compound & case & functional & remark & result \\
\hline
amorphous phase of InGaZnO4 (270 K/ps quench) & O atom (bonded to 1 In, 1 Ga and 1 Zn at 1.80 to 2.18 Å), no defects, quench #2 & HSE06 on r2SCAN geometries & such values missed their lab check; a learned potential made the glass & quadrupole coupling C_Q of ¹⁷O 5.00 MHz \\
amorphous In-Ga-Zn oxide (In:Ga:Zn = 10:1:1) & O atom (bonded to 4 In; 2.65 Å from the defect) at an O vacancy holding one H (charge +1; as H on metal; the missing O was bonded to 3 In; nearest metals In at 1.9 Å, In at 2.2 Å, In at 2.8 Å, In at 3.3 Å and In at 3.6 Å) & HSE06 on r2SCAN geometries & such values missed their lab check; a learned potential made the glass & quadrupole coupling C_Q of ¹⁷O 2.50 MHz \\
a-InGaZnO (In:Ga:Zn = 3:1:1) & O atom (bonded to 2 In and 2 Zn; 3.09 Å from the defect) at interstitial H (charge -1; as H on metal; nearest metals In at 1.8 Å, Zn at 1.9 Å, Ga at 2.7 Å, In at 2.9 Å and In at 3.3 Å) & HSE06 on r2SCAN geometries & such values missed their lab check; a learned potential made the glass; usually not the lowest form at this charge & quadrupole coupling C_Q of ¹⁷O 3.16 MHz \\
amorphous In-Ga-Zn oxide (In:Ga:Zn = 4:2:3) & O atom (bonded to 1 In and 3 Zn at 1.89 to 2.14 Å), defect-free, quenched sample 4 & LAK on r2SCAN geometries & such values missed their lab check; a learned potential made the glass & quadrupole coupling C_Q of ¹⁷O -1.83 MHz \\
amorphous In-Zn oxide (In:Zn = 1:1) & O atom (of a hydroxyl; neighbours In at 2.15 Å (which has 6 O), In at 2.16 Å (5 O), In at 2.64 Å (6 O); H at 0.970 Å; 0.97 Å from the defect) at interstitial H (charge +1; as a hydroxyl; nearest metals In at 2.5 Å, In at 2.6 Å, In at 2.9 Å, In at 3.2 Å and Zn at 3.2 Å) & LAK on r2SCAN geometries & such values missed their lab check; a learned potential made the glass; includes a lasting rearrangement of the glass & quadrupole coupling C_Q of ¹⁷O -6.63 MHz; field-gradient asymmetry η 0.50 \\
amorphous indium zinc oxide with an atomic In:Zn ratio of 1:3 & O atom (bonded to 1 In and 2 Zn; 1.75 Å from the defect) at interstitial H (charge +1; as a hydroxyl; nearest metals Zn at 2.5 Å, In at 2.6 Å, Zn at 2.6 Å, Zn at 2.6 Å and Zn at 2.6 Å) & LAK on r2SCAN geometries & such values missed their lab check; a learned potential made the glass & quadrupole coupling C_Q of ¹⁷O 2.80 MHz \\
a-InGaZnO (In:Ga:Zn = 3:1:2) & O atom (bonded to 1 In, 1 Ga and 1 Zn at 1.81 to 2.09 Å), no defects, quench #6 & DFT-r2SCAN & such values missed their lab check; a learned potential made the glass & quadrupole coupling C_Q of ¹⁷O 4.80 MHz; field-gradient asymmetry η 0.77 \\
amorphous In2O3 & O atom (bonded to 3 In; 3.90 Å from the defect) at interstitial H (charge -1; as H on metal; nearest metals In at 1.7 Å, In at 2.0 Å, In at 3.0 Å, In at 3.1 Å and In at 3.1 Å) & HSE06 on r2SCAN geometries & such values missed their lab check; a learned potential made the glass; usually not the lowest form at this charge; includes a lasting rearrangement of the glass & quadrupole coupling C_Q of ¹⁷O 5.28 MHz \\
a-InGaZnO (In:Ga:Zn = 1:1:4) & O atom (bonded to 1 In and 3 Zn at 2.00 to 2.11 Å), no defects, quench #1 & LAK on r2SCAN geometries & such values missed their lab check; a learned potential made the glass & quadrupole coupling C_Q of ¹⁷O 3.10 MHz \\
a-InGaZnO (In:Ga:Zn = 1:3:2) & O atom (bonded to 1 In, 1 Ga and 1 Zn; 2.83 Å from the defect) at an O vacancy (charge 0; the missing O was bonded to 2 In, 1 Ga and 1 Zn; nearest metals In at 1.8 Å, In at 1.9 Å, Ga at 2.2 Å, Zn at 2.5 Å and Ga at 3.6 Å) & LAK on r2SCAN geometries & such values missed their lab check; a learned potential made the glass & quadrupole coupling C_Q of ¹⁷O 4.27 MHz \\
a-InGaZnO (In:Ga:Zn = 2:1:1) & O atom (bonded to 3 In and 1 Zn; 3.24 Å from the defect) at an O vacancy holding one H (charge +1; as H on metal; the missing O was bonded to 3 In and 1 Zn; nearest metals In at 1.9 Å, In at 2.5 Å, Zn at 2.6 Å, In at 2.7 Å and In at 3.3 Å) & LAK on r2SCAN geometries & such values missed their lab check; a learned potential made the glass; includes a lasting rearrangement of the glass & quadrupole coupling C_Q of ¹⁷O 2.16 MHz \\
amorphous Ga2O3 & O atom (bonded to 3 Ga at 1.85 to 1.98 Å) (the lower in coupling of 2 such), defect-free, quenched sample 4 & LAK on r2SCAN geometries & such values missed their lab check; a learned potential made the glass & quadrupole coupling C_Q of ¹⁷O 4.88 MHz \\
a-InGaZnO (In:Ga:Zn = 4:1:1) & O atom (bonded to 3 In and 1 Ga; 2.46 Å from the defect) at an O vacancy holding one H (charge -1; as H on metal; the missing O was bonded to 4 In; nearest metals Ga at 1.7 Å, In at 1.7 Å, In at 1.8 Å, In at 3.2 Å and Zn at 3.6 Å) & HSE06 on r2SCAN geometries & such values missed their lab check; a learned potential made the glass; it may ionize in a larger cell; metals trap two of the electrons, and in HSE06 such forms are almost never as stable as charge +1 & quadrupole coupling C_Q of ¹⁷O 4.69 MHz \\
a-InGaZnO (In:Ga:Zn = 2:1:3) & O atom (bonded to 1 In, 1 Ga and 2 Zn at 1.86 to 2.20 Å) (the lower in coupling of 2 such), no defects, quench #2 & r2SCAN with semicore states & such values missed their lab check; a learned potential made the glass & quadrupole coupling C_Q of ¹⁷O -2.58 MHz \\
a-InGaZnO (In:Ga:Zn = 1:2:1) & O atom (bonded to 2 In and 2 Zn; 2.92 Å from the defect) at an O vacancy (charge +2; the missing O was bonded to 2 Ga and 1 Zn; nearest metals Zn at 2.2 Å, Ga at 2.3 Å, Ga at 2.6 Å, Zn at 3.3 Å and Zn at 3.5 Å) & DFT-r2SCAN & such values missed their lab check; a learned potential made the glass & quadrupole coupling C_Q of ¹⁷O 1.93 MHz; field-gradient asymmetry η 0.66 \\
amorphous indium gallium oxide with an atomic In:Ga ratio of 3:1 & O atom (bonded to 3 In and 1 Ga at 1.96 to 2.33 Å), no defects, quench #2 & r2SCAN with semicore states & such values missed their lab check; a learned potential made the glass & quadrupole coupling C_Q of ¹⁷O 2.74 MHz \\
amorphous indium zinc oxide with an atomic In:Zn ratio of 1:5 & O atom (bonded to 4 Zn; 2.96 Å from the defect) at an O vacancy holding two H (charge 0; as two H on metals; the missing O was bonded to 1 In and 3 Zn; nearest metals Zn at 2.0 Å, Zn at 2.1 Å, In at 2.4 Å, Zn at 2.6 Å and Zn at 2.6 Å) & HSE06 on r2SCAN geometries & such values missed their lab check; a learned potential made the glass & quadrupole coupling C_Q of ¹⁷O 2.33 MHz \\
a-InGaZnO (In:Ga:Zn = 5:1:6) & O atom (bonded to 2 In and 1 Zn; to 3 In and 1 Zn without the defect; 2.76 Å from the defect) at an O vacancy holding one H (charge -1; as H on metal; the missing O was bonded to 1 In, 1 Ga and 1 Zn; nearest metals In at 1.7 Å, In at 2.0 Å, In at 2.3 Å, Zn at 2.3 Å and Zn at 3.7 Å) & DFT-r2SCAN & such values missed their lab check; a learned potential made the glass; the structure isn't a minimum in HSE06; metals trap two of the electrons, and in HSE06 such forms are almost never as stable as charge +1 & quadrupole coupling C_Q of ¹⁷O 4.46 MHz; field-gradient asymmetry η 0.77 \\
amorphous In-Ga-Zn oxide (In:Ga:Zn = 1:1:2) & O atom (bonded to 2 In and 2 Zn; 3.71 Å from the defect) at an O vacancy (charge +2; the missing O was bonded to 1 In and 3 Zn; nearest metals In at 2.1 Å, Zn at 2.3 Å, Zn at 2.5 Å, Zn at 2.8 Å and Ga at 3.4 Å) & LAK on r2SCAN geometries & such values missed their lab check; a learned potential made the glass & quadrupole coupling C_Q of ¹⁷O -2.90 MHz \\